Simulation summary

Calculations on V_O–N complex near the a-SiO2/a-InGaZnO4 interface (in the amorphous SiO2, 0.3 Å away from interface 1) with HSE (remark: one site in one model; a metastable level; the defect moves or rebonds away from this site; includes a wider rearrangement of the stack; this method missed its lab check) yield a transition level above valence band of amorphous InGaZnO4 (+3/+2) of 2.01 eV.
Calculations on a near-interface O vacancy with added NH, for a-Al2O3 on a-InGaZnO4 (in the amorphous InGaZnO4, 0.2 Å away from interface 1) with r²SCAN (remark: one site in one model; a metastable level in HSE06; the glass itself may hold the carrier; the passivant doesn't stay bonded at the defect; the defect moves or rebonds away from this site; includes a wider rearrangement of the stack; an unsure charge correction; the same calculation in HSE06 missed its lab check) yield a transition level above valence band of amorphous InGaZnO4 (+4/+3) of 0.63 eV.
Calculations on interstitial O near the interface of amorphous HfO2 on amorphous InGaZnO4 (0.0 Å into the amorphous HfO2 from interface 1, bonded to 2 O at charge +2, bonded to 1 Ga + 1 Hf + 1 Zn at charge -2) with HSE (remark: one site in one model; includes a wider rearrangement of the stack; the defect moves or rebonds away from this site; not converged with the cell's size; its depth differs with its charge; this method missed its lab check) yield a transition level above valence band of amorphous InGaZnO4 (0/-2) of 1.58 eV, a transition level below conduction band of amorphous InGaZnO4 (0/-2) of 1.05 eV, a transition level above valence band of amorphous HfO2 (0/-2) of 1.31 eV and a transition level below conduction band of amorphous HfO2 (0/-2) of 4.24 eV.